Computed values

TaWMo₃ [I4mm] by HSE -> density of states within about 0.4 eV of the Fermi energy 0.314 states/eV per atom
Mo₈Rh₄Al₃Ni [I4/mmm] by PET-OMat-S (machine-learned potential) -> speed of sound (shear waves, polycrystal) 3.111 km s⁻¹, elastic Debye temperature θD 422.7 K
AlB2-type MgB₂ [P6/mmm] by SevenNet-l3i5 (machine-learned potential) -> enthalpy of formation -0.13 eV/atom; vs measured: formation enthalpy = -13.3 kcal/mol (298 K)
Ba4RhO6 [I4/mmm], Sr substituting for Ba (6-fold site), 1 in 12 by N12 (remark: doubtful: it includes the strain energy of another functional's geometry) -> substitution energy -0.06 eV
Y₂I₃ [C2/m], La-for-Y substitution (La_Y) (9-fold site), 1/12 substitution by r2SCAN+D3(BJ)-ATM -> computed width of the largest electronic gap close to EF 0.698 eV, computed highest occupied to lowest unoccupied eigenvalue gap 0.698 eV
PtCoGe, (010) film, about 9 Å thick (on the ordered crystal's own axes), with Ni for the outermost Co by HISS -> magnetic moment 0.35 Bohr magnetons per atom
MgNiIn(010) surface [Pnma], film thickness 6.4 Å by GGA-PBEsol -> surface energy 1.11 J/m^2
PdCu₂Sn₂(11-20) surface [P-6m2], film thickness 4.4 Å by SOGGA (remark: doubtful: it includes the strain energy of another functional's geometry) -> surface energy 0.89 J/m^2
CaMn₂NAs [Cmcm], neutral As monovacancy (V_As), 30-atom cell, chemical potentials of the pure elements by r²SCAN -> ΔEf 3.40 eV
Ca3Pd2Au7 [C2/m], (100) surface, 4.5 Å film by r²SCAN -> nearest-neighbor distance averaged over all atoms 2.771 Å, film thickness t from the outermost nuclear positions 2.860 Å, closest atom–atom distance 2.635 Å
BaCaPt2Ga2 [P-3m1], Mg substituting for Ca, 1 in 4 by r²SCAN -> cell length a 4.433 Å, mean distance between the dopant and its 12 nearest neighbours 2.959 Å, relative change in mean atomic volume -2.921 %
Pd₂B [Pnnm], Ti-for-Pd substitution (Ti_Pd), 1/16 substitution by r²SCAN -> cell length a 4.734 Å, lattice constant b 5.153 Å, c 3.145 Å, mean distance between the dopant and its 3 nearest neighbours 2.277 Å, relative change in mean atomic volume 0.741 %
Hf₄Ir₃Cu [Pmm2], neutral Ir monovacancy (V_Ir) (site 1 of 3), 32-site supercell by r2SCAN+SOC -> density of states within about 0.4 eV of the Fermi energy 0.600 states/eV per atom
In₂SnO₅ [Cmcm] by GGA-PBEsol -> speed of sound (shear waves, polycrystal) 2.841 km s⁻¹, elastic Debye temperature θD 392.6 K
NaMn₃O₆ [C2/m] by PBEsol+DMFT -> max. long-lived d moment (PM state) 2.934 μB, largest unscreened (instantaneous) d-shell local moment 3.138 μB
LaAu₆Si₂ [P4/mmm], Ge-for-Si substitution (Ge_Si), 1/8 substitution by HSE -> substitution energy 0.21 eV
FePd₂O₆, 2D form by TM (remark: doubtful) -> work function 7.17 eV
SrPdCuGe2 [I-4m2] by r²SCAN -> enthalpy of formation -0.56 eV/atom
CdMg₄ZnO₆ [Cm], neutral Mg monovacancy (V_Mg) (site 1 of 4), 36-site supercell by r²SCAN -> net magnetic moment of the simulation cell (spin only) 2 μB, largest on-site spin moment 0.453 μB
Hg₃STe₂(100) surface [Cmc2₁], film thickness 6.7 Å by r²SCAN -> electron affinity (EA) 4.17 eV
rock-salt TmAs [Fm-3m] by HSE -> magnetic moment 0.83 Bohr magnetons per atom
Cs₂Li₂SeS [P-1] by r²SCAN -> me* 0.37 m0
Ba₂MgAl₃Ge₄ [P-4m2], neutral Ge monovacancy (V_Ge) (site 3 of 3), 30-atom cell, chemical potentials of the pure elements by MS-PBEl (remark: doubtful: it includes the strain energy of another functional's geometry) -> ΔEf 2.01 eV
Cu₄P₄As₃N₅ [P1] by PET-MAD-S 1.6 (machine-learned potential) (remark: doubtful: the cell and its end members may not have kept one structure) -> alloy formation enthalpy from the I-42d parent compounds CuPN₂ and CuPAs₂ 195.2 meV per atom